Compound	Theory	Remark	Thermodynamic threshold (T = 0 K) [eV]
gas-phase DEA reaction GeHF + e⁻ → GeH + F⁻	CCSD(T)//ωB97X-D3(BJ)	not checked against measurements	1.94
the gas-phase dissociative ionization e⁻ + Ir(CO)4 → Ir(CO)3 + CO⁺ + 2 e⁻	ωB97M-V//ωB97X-D3(BJ)	not checked against measurements	15.53